First-principles data

| Compound | Space group | System | Method | Remark | Result |
|---|---|---|---|---|---|
| YNi₄Al | Cmmm | neutral Al-on-Y antisite defect (AlY), 36-atom supercell, referenced to the pure elements | SOGGA | doubtful: it includes the strain energy of another functional's geometry | ΔE_f 1.9 eV |
| mu-phase Ta₇Ni₆(101̄1) slab | - | slab thickness = 12.5 Å | HISS | - | calculated band gap 0.0 eV |
| HgAl2S4 | I-4 | Zn substituting for Al (site 2 of 2), 1 in 16 | optPBE-vdW | doubtful: it includes the strain energy of another functional's geometry | substitution energy E_sub 2.8 eV |
| Ag₄GaSnSb₂ | Pmm2 | - | TM | doubtful: the cell isn't fully relaxed | DOS within ~0.4 eV of E_F 0.323 states/eV per atom |